Simulation summary

| compound | symmetry | theory | remark | average electron speed at the Fermi level [10⁵ m/s] |
|---|---|---|---|---|
| SrPdCd | P-6m2 | WC | doubtful | 6.370 |
| tetragonal SrPb<sub>2</sub>Bi | P4/mmm | vdW-DF3-opt1 | doubtful | 6.206 |
| AgIn | P4/nmm | r2SCAN-L | doubtful | 10.54 |
| CaPtLi2 | P4/mmm | BLYP | doubtful | 5.023 |